Calculated properties

- 2H-WSe2 (P63/mmc): r²SCAN+rVV10 effective mass of electrons 0.49 m_0
- SrTeWO6 (P3): DFT-PBEsol static dielectric constant 30.3
- Ni3In4Sn (P4mm): DFT-r2SCAN (remark: doubtful) density of states within about 0.2 eV of the Fermi energy 0.459 states/eV per atom
- ordered In0.25Ga0.75P0.25As0.75 (Pmm2): PET-MAD-S 1.6 (machine-learned potential) ΔHf -0.42 eV/atom
- CsNaGeF6 (P312): DFT-PBEsol lowest q = 0 optical phonon frequency ν_opt (minus sign if imaginary) 45.11 cm^-1, ε∞ (isotropic average) 1.901, orientationally averaged refractive index in the long-wavelength limit 1.379, refractive index difference ne − no 0.007
- intermetallic Ta2Nb2Ni5 (Immm), in the Ta2Nb2Ir5 lattice: PET-OMat-S (machine-learned potential) B0 62 GPa
- V3Nb3Ge2Si (P-62m): DFT-r2SCAN total magnetic moment per atom 0.42 μB/atom
- ordered In0.2Ga0.8P0.8Sb0.2 (Imm2), +2% biaxial strain parallel to (001): MS2 theoretical band gap 0.43 eV
- titanium selenide (Ti5Se4) (I4/m): r²SCAN+SOC theoretical band gap 0.00 eV
- Ta5TiGa2C2 (Amm2): r²SCAN+SOC ΔHf -0.63 eV/atom
- intermetallic CoNiCuAl (P4mm): rev-vdW-DF2 total magnetic moment per atom 0.40 μB/atom
- Ba2MnB2O6 (C2/m), spins alternating (110) planes: r²SCAN+SOC largest local magnetic moment (spin contribution) 4.550 Bohr magnetons, highest atom-resolved orbital moment mL in absolute value 0.000 Bohr magnetons, energy difference ΔE with respect to the ferromagnetically initialised state -8.18 meV per Mn atom
- Au2GaSb2 (Cmc21): DFT-r2SCAN (remark: without LO-TO splitting) highest-frequency Γ mode without LO–TO splitting 193 cm^-1
- cesium indium bismuth bromide (Cs2InBiBr6) (Fm-3m), (001) plane strained biaxially by +2%, remaining dimensions unchanged: GW (G0W0@r²SCAN) theoretical minimum direct band gap 2.222 eV
- intermetallic Ru4NiAl5 (C2/m), uniaxial [010] strain of +1.5%: DFT-HSE06 density of states within about 0.2 eV of the Fermi energy 0.239 states/eV per atom, E_strain 2.880 meV/atom, uniaxial tensile stress (negative in compression) 4.779 GPa
- Zr3IrCoNiAl3 (P-62m): DFT-HSE06 theoretical band gap 0.00 eV
- hcp niobium: AM05 density of states within about 0.2 eV of the Fermi energy 1.329 states/eV per atom, mean Fermi velocity ⟨vF⟩ 5.074 10⁵ m/s
- ordered Cd0.2Hg0.4Zn0.4Te (R3m): MACE-MPA-0+D3(BJ) (machine-learned potential) mean atomic volume 32.5 Å³/atom
- intermetallic MnFe3Ni12 (P4/mmm), in the MnPd3Ni12 lattice: PET-OMat-S (machine-learned potential) Hill-averaged shear modulus GH 75.44 GPa, Young's modulus E in the Hill approximation 191.7 GPa, elastic stiffness c11 201.7 GPa, elastic stiffness c12 109.2 GPa, elastic stiffness c13 107.5 GPa, elastic stiffness c33 201.6 GPa
- intermetallic TaMoW6 (Cmmm): DFT-PBEsol mean atomic volume 15.8 Å³/atom
- MgZnMo2P4 (P-3m1): DFT-r2SCAN theoretical band gap 0.00 eV
- ordered Hg0.4Zn0.6Se0.8Te0.2 (R3m): r²SCAN50 theoretical minimum direct band gap 2.944 eV
- Pb3O4 (red lead) (P42/mbc), -3.6% strain along [110], no Poisson relaxation: DFT-r2SCAN average nearest-neighbor distance 2.186 Å, minimum first-shell coordination distance d_min of Pb 2.124 Å, maximum first-shell bond length around lead 2.333 Å
- iron cobalt silicide (FeCo3Si2) (C2/m), under an applied pressure of 5 GPa: DFT-HSE06 theoretical band gap 0.00 eV